Computed values

DFT (PBEsol) gives Mg2In3GaO8 (R-3m) (remark: without LO-TO splitting) a highest Γ-point phonon frequency of 607 cm^-1.
HSE06 hybrid DFT gives BaPdGeSi2 (I4mm) a calculated bandgap of 0.00 eV.
MACE-MPA-0 (machine-learned potential) predicts that Ag2SiS3 (Cmc21) (remark: without LO-TO splitting) has a highest Γ-point phonon frequency of 541 cm^-1.
HSE06 hybrid DFT predicts that Al3CuIrMo3 (P3m1, no. 156) (remark: doubtful: it includes the strain energy of another functional's geometry) has a formation energy from the elements of -0.12 eV/atom.